Simulation summary

| crystal | system | method | remark | zero-point energy change on sublimation [kJ/mol] |
|---|---|---|---|---|
| sublimation 1/2 Hf2(acac)2(OiPr)6(s) → HfC14H28O5(g) | molecular crystal, space group P-1, 1 formula unit per primitive cell, hypothetical packing copied from the Zr analogue | rev-vdW-DF2 | this method missed its lab check on differences between like compounds | -5.2 |